According to r2SCAN+rVV10, hexagonal NbN(10-10) on an orthorhombic Ag3Sn(001) substrate has a work of separation of 1.33 J/m², a smallest cross-interface atomic separation of 2.17 Å and a contact potential difference Φ(film) − Φ(substrate) of 1.09 eV. According to r2SCAN+rVV10 with HSE06 band edges, rhombohedral NaNO3(11-20) with a SnSe(010) [Cmcm] overlayer has an E_v(film) - E_v(substrate) of 3.81 eV and an E_c(film) - E_c(substrate) of -0.833 eV. At the r2SCAN+rVV10 with HSE06 band edges level, P-4m2 AlInP2(112) [zincblende (110)] on I-42d CuInS2(110), fit 2 shows an E_v(film) - E_v(substrate) of -0.00441 eV and an E_c(film) - E_c(substrate) of 0.994 eV. According to r2SCAN+rVV10, Cmcm SnSe(010) on F-43m SiC(100), fit 2 has a smallest cross-interface atomic separation of 2.18 Å and an interface dipole of -0.746 eV. According to r2SCAN+rVV10, α-Al(100) on an orthorhombic PtSi(011) substrate has a work of separation of 2.07 J/m², a smallest cross-interface atomic separation of 2.40 Å and a contact potential difference Φ(film) − Φ(substrate) of -0.701 eV. According to r2SCAN+rVV10, the Na(110)/SrF2(111) interface has a film–substrate separation of 2.49 Å. According to r²SCAN, ordered Ni3Sn0.5Si0.5 in No. 123 has a bulk modulus of 208 GPa. According to r2SCAN+rVV10 with HSE06 band edges, cubic InP(111)B with a cubic BaF2(111) overlayer, lattice match 2 has an E_v(film) - E_v(substrate) of -4.66 eV and an E_c(film) - E_c(substrate) of 2.80 eV. At the r²SCAN level, the Au3Ti/amorphous HfO2 interface (remark: a learned potential made the glass; this method failed a lab check: effective work function on HfO₂) shows a WF_eff of 3.98 eV. At the r2SCAN+rVV10 with HSE06 band edges level, tetragonal Ba2OTe(001) with an orthorhombic SiSe2(110) overlayer shows an E_v(film) - E_v(substrate) of -1.60 eV and an E_c(film) - E_c(substrate) of -1.36 eV. At the r2SCAN+rVV10 with HSE06 band edges level, orthorhombic BaSi2O5(100) with a SiO2(110) [I-42d] overlayer shows an E_v(film) - E_v(substrate) of -0.568 eV and an E_c(film) - E_c(substrate) of 0.578 eV. At the r²SCAN level, ZrSi2 on BAs(001) shows an interface energy of 0.739 J/m². At the HSE06+SOC level, GaAs0.5625Sb0.4375/In0.1875Ga0.8125As on GaAs(110) shows an E_c(second layer) - E_c(first layer) of -0.190 eV, an E_v(first layer) - E_v(second layer) of 0.494 eV, a calculated bandgap of the first layer of 0.752 eV and a calculated bandgap of the second layer of 1.06 eV. According to r2SCAN+rVV10, face-centered cubic Ag(111) on an orthorhombic MgTi2O5(001) substrate has a smallest cross-interface atomic separation of 2.50 Å and an interface dipole of 1.13 eV. According to r2SCAN+rVV10, the Cu(111)/anatase-structured TiO2(001) interface (remark: this method failed a lab check: a work of adhesion's change between two substrates) has a work of separation of 1.11 J/m², an adhesion energy W_ad (capped at twice the metal's surface energy) of 1.11 J/m² and a wetting angle θ of 114 °. At the r2SCAN+rVV10 level, R-3m TlBiTe2(10-14) on Fd-3m Ge(100) shows a work of separation of 0.951 J/m², a smallest cross-interface atomic separation of 2.65 Å and an interface dipole of 0.0495 eV. According to r2SCAN+rVV10, hexagonal CrSi2(10-10) on a chalcopyrite AgInTe2(001) substrate has a smallest cross-interface atomic separation of 2.46 Å. At the r2SCAN+rVV10 level, P6/mmm MgB2(10-11) on C2/m CuAl(11-2) shows a work of separation of 2.49 J/m², a smallest cross-interface atomic separation of 2.14 Å and a contact potential difference Φ(film) − Φ(substrate) of -0.781 eV. According to r2SCAN+rVV10 with HSE06 band edges, a film of cubic LaZn(100) on orthorhombic Ag2SiO3(001) (remark: this method failed a lab check: a barrier's change between two metals on one substrate) has an n-type Schottky barrier height of 0.0174 eV and a p-type Schottky barrier height of 2.00 eV. At the r2SCAN+rVV10 level, the Ag(111)/SrHfO3(001) interface (remark: this method failed a lab check: a work of adhesion's change between two substrates) shows a work of separation of 0.840 J/m², an adhesion energy W_ad (capped at twice the metal's surface energy) of 0.841 J/m² and a wetting angle θ of 109 °. At the r2SCAN+rVV10 level, cubic GaN(110) on a tetragonal BaO2(001) substrate, lattice match 2 shows a work of separation of 0.564 J/m², a smallest cross-interface atomic separation of 1.95 Å and an interface dipole of 1.09 eV. At the r2SCAN+rVV10 level, wurtz-stannite Cu2MgSiS4(010) on an orthorhombic Cd2GeAs4(100) substrate shows a work of separation of 0.603 J/m², a smallest cross-interface atomic separation of 2.37 Å and an interface dipole of 0.0857 eV. At the r2SCAN+rVV10 level, tetragonal TaMoN(001) on a trigonal Ta2C(0001) substrate shows a work of separation of 3.17 J/m², a smallest cross-interface atomic separation of 2.17 Å and a contact potential difference Φ(film) − Φ(substrate) of -2.34 eV. At the r2SCAN+rVV10 level, hcp Lu(0001) on a cubic Ge(111) substrate (remark: this method failed a lab check: work of separation) shows a work of separation of 2.93 J/m².